| crystal | space group | case | functional | remark | result | experiment |
|---|---|---|---|---|---|---|
| Co$_{2}$NiSi$_{6}$ | Immm | - | CHGNet 0.3.0 (machine-learned potential) | - | cell volume per atom 12.9 Å³/atom | - |
| ZrWS$_{2}$ | Pmm2 | - | GFN1-xTB (tight binding) | doubtful: it relaxed to a cell whose proportions differ from the given one's by over 8% | cell volume per atom 18.3 Å³/atom | - |
| LiPbBi | F$\bar{4}$3m | - | DFT (PBEsol) | - | cell volume per atom 32.8 Å³/atom | - |
| Ti4Si3Ge | Pmmm | +1% biaxial strain in the (010) plane | DFT (PBEsol) | - | a 3.665 Å; unit cell dimension b 4.160 Å; c 15.33 Å; volumetric mass density 4.951 g cm⁻³; average nearest-neighbor distance 2.643 Å; shortest Si–neighbor distance in the first coordination shell 2.624 Å | - |
| CaMnO$_{2}$ | C2/m | -1.6% equibiaxial strain in (001) | DFT (PBE) | - | cell volume per atom 12.2 Å³/atom | - |
| 2H-WSe$_{2}$ | - | external pressure of 2 GPa | PBE+D3(BJ) | - | a 3.258 Å; c 12.52 Å; volumetric mass density 9.864 g cm⁻³; average nearest-neighbor distance 2.526 Å; shortest Se–neighbor distance in the first coordination shell 2.526 Å; distance from Se to its farthest first-shell neighbor 2.526 Å | WSe2 (P63/mmc) at ambient pressure: a = 3.28 Å, density 9.2 g/cm³ |
| CdSnSeTe | P-6m2 | - | PBEsol+D3 | - | near-Fermi-level density of states (DOS, window half-width ≈ 0.2 eV) 0.206 states/eV per atom | - |
| PdNi$_{7}$ | Pmmm | - | MEAM (force field) | - | cell volume per atom 11.5 Å³/atom | - |
| GaSb | - | +3% uniaxial strain parallel to [001] | DFT (PBEsol) | - | strain energy per atom 4.403 meV/atom; σ (uniaxial, tension positive) 1.784 GPa | - |
| TiMo$_{3}$CN$_{3}$ | P3m1 | - | PET-MAD-S 1.6 (machine-learned potential) | without LO-TO splitting | highest-frequency Γ mode without LO–TO splitting 611 1/cm | - |
| AgCu5I6 | Pm | +1.5% uniaxial strain along [010] | PBE+D3+SOC | - | electron effective mass 0.16 m₀ | - |
| GeSn$_{2}$N$_{4}$ | P2$_{1}$/m | [100], [010] shear strain component = +3.6% | MACE-MPA-0 (machine-learned potential) | - | strain energy per atom 1.182 meV/atom; τ 0.770 GPa | - |
| Ge2SeTe | Pmn21 | - | DFT (r2SCAN) | - | theoretical smallest direct gap 0.803 eV | - |
| AlBNAs | P$\bar{6}$m2 | - | MACE-MPA-0+D3(BJ) (machine-learned potential) | doubtful: it relaxed to a cell whose proportions differ from the given one's by over 8% | E$_{form}$ -0.17 eV atom⁻¹ | - |
| ordered Ge$_{1.5}$Si$_{1.5}$N$_{4}$ | Cc | +2% equibiaxial strain in (001) | CHGNet 0.3.0 (machine-learned potential) | - | strain energy per atom 8.203 meV/atom; half-trace of the in-plane stress tensor (compression negative) 5.490 GPa | - |
| Cd$_{2}$ZnSeTe$_{2}$ | Imm2 | - | PET-OMat-S (machine-learned potential) | - | incompressibility 40 GPa | - |
| rock-salt SiC | Fm-3m | - | DFT (PBEsol) | - | near-Fermi-level density of states (DOS, window half-width ≈ 0.2 eV) 0.141 states/eV per atom; relative total energy (R3m phase taken as zero) 657.4 meV/atom | - |
| GaSbO$_{4}$ | P3$_{1}$21 | constrained to the GaAsO$_{4}$ lattice | DFT (PBE) | - | average nearest-neighbor distance 1.859 Å; mean distance between the antimony site and the 4 closest atoms 1.899 Å | - |
| CdHgS2 | R3m | -1.2% biaxial strain in the (0001) plane | Stillinger-Weber (force field) | - | strain energy per atom 2.849 meV/atom; half-trace of the in-plane stress tensor (compression negative) -1.554 GPa | - |
| Li$_{2}$Pd | R3m | - | PET-OMAD-S (machine-learned potential) | - | E$_{form}$ -0.27 eV atom⁻¹ | - |
| Fe3Au | Pm-3m | - | DFT-LDA | - | cell volume per atom 12.2 Å³/atom | - |
| MnSe$_{2}$ | Pnma | - | DFT-LDA | - | theoretical energy gap 0.00 eV | - |
| MgSnO$_{2}$ | Imma | -3.6% uniaxial strain parallel to [010] | PET-OMAD-S+D3(BJ) (machine-learned potential) | - | strain energy per atom 13.13 meV/atom; σ (uniaxial, tension positive) -7.418 GPa | - |
| alpha-NaVO$_{3}$ | - | +1% equibiaxial strain in (100) | DFT (PBEsol) | - | strain energy per atom 0.324 meV/atom; half-trace of the in-plane stress tensor (compression negative) 0.547 GPa | - |
| AlAs | - | -4.5% equibiaxial strain in (110) | DFT (PBEsol) | - | lowest zone-centre optic mode frequency (negative when imaginary) 370.5 1/cm; mean electronic dielectric constant ε$_{∞}$ 9.493 | unstrained AlAs (zincblende, F-43m): electronic permittivity 8.16 |
| ZrNbN$_{2}$ | P$\bar{6}$m2 | +1% (0001) biaxial strain, out-of-plane dimension fixed | DFT (PBEsol) | - | near-Fermi-level density of states (DOS, window half-width ≈ 0.2 eV) 0.407 states/eV per atom; mean carrier speed at the Fermi energy 4.192 10⁵ m/s; strain energy per atom 4.736 meV/atom; half-trace of the in-plane stress tensor (compression negative) 6.872 GPa | - |
| ordered WSe$_{1.5}$S$_{0.5}$ | Cm | - | DFT (r2SCAN) | doubtful: it includes the strain energy of another functional's geometry | E$_{form}$ -0.68 eV atom⁻¹ | - |
| CuAlCr$_{4}$S$_{8}$ | F$\bar{4}$3m | +2% equibiaxial strain in (111) | PW91 | - | magnetization M 0.86 μB per atom | - |
| ordered SnS$_{0.5}$Se$_{0.5}$ | Pmc2$_{1}$ | - | DFT-LDA | - | cell volume per atom 24.4 Å³/atom | - |
| B2 MgSc | Pm-3m | - | MACE-MPA-0 (machine-learned potential) | - | G$_{VRH}$ 30.11 GPa; aggregate Young's modulus Y (VRH) 75.23 GPa; elastic tensor component C$_{11}$ 68.63 GPa; elastic tensor component C$_{12}$ 40.69 GPa; elastic tensor component C$_{44}$ 50.02 GPa; ν$_{H}$ 0.249 | - |
| Mg$_{4}$Zn$_{3}$O$_{7}$ | Cm | uniaxial [001] strain of +3%, laterally clamped | DFT (PBEsol) | - | theoretical energy gap 2.27 eV | - |
| Zr$_{3}$Si$_{3}$N$_{8}$ | R3 | constrained to the Zr$_{3}$Ge$_{3}$N$_{8}$ lattice | DFT (PBE) | doubtful | hole eff. mass (directional harmonic avg.) 2.385 m₀ | - |